Simulation summary

r2SCAN+rVV10 run on Si(100)-(2×1), with one H on each dimer atom, etch step (*Si)SiBr3 → *SiBr + SiBr2(g) (SiBr2 leaving; once the site has reacted with 2 HBr), 1.18 nm² cell (remark: its k-points omit Γ, so the gap may be too wide; may include the relief of strain in an etched pit) finished: calculated electronic gap of the thin product slab (surface states included, no gas-phase products present) = 1.86 eV
r2SCAN+rVV10 run on (101)-oriented α-cristobalite SiO2 with 4.9 single surface silanol groups per square nanometer, etch step (*NH)(*O)2SiF + HF(g) + HF(g) → (*NH)(*O)SiF2 + *OH + HF(g) (HF breaking the Si-O back bond, with a second HF as the proton's relay; NH in place of one of the site's O neighbours), 1.63 nm² surface cell finished: calculated thin-slab bandgap (before the etch step, surface states included) = 5.99 eV, calculated thin-slab bandgap (transition state, surface states included) = 6.08 eV, calculated electronic gap of the thin product slab (surface states included, no gas-phase products present) = 6.47 eV